Computed values

According to DFT-r2SCAN, Sc3ZnGa2 (Cmcm) has a maximum local moment m_max of 0.20 μB, a saturation magnetic polarisation Js of 0.11 T, a magnitude of the spin polarisation P at the Fermi energy of 10 % and an energy advantage of parallel spin alignment over the best alternative arrangement of 9 meV per magnetic atom.
At the DFT-r2SCAN level, K₂CuNbSe₄ (#70) shows a theoretical density of 3.88 g/cm3, a decomposition energy ΔEd (compound minus competing phases) of -4 meV/atom and a cohesive energy of 3.88 eV atom⁻¹.
At the DFT-r2SCAN level, V12RhGe3 (Fm-3) shows a heat of formation of -0.37 eV atom⁻¹.
According to DD-r2SCANH with spin-orbit coupling, Ag₈Ga₇BO₁₆ (#12) has a calculated energy band gap of 2.36 eV.
According to G0W0 with spin-orbit coupling, BiZr₂NbO₈ (#2) has a calculated energy band gap of 4.24 eV.
According to DFT-r2SCAN, Ti₆SnBi (#200) has a theoretical density of 6.89 g/cm3, a decomposition energy ΔEd (compound minus competing phases) of 4 meV/atom, a cohesive energy of 4.47 eV atom⁻¹ and a N(EF) of 0.97 per eV per atom.
According to DFT-r2SCAN, Y₄Ge₅Si₂ (#10) has a heat of formation of -0.72 eV atom⁻¹.
According to r2SCAN, against HSE06's band edges, an interstitial cobalt atom in GaNb₃O₉ (#26) has a min(ET − EV, EC − ET) for the deepest defect level of 1.89 eV.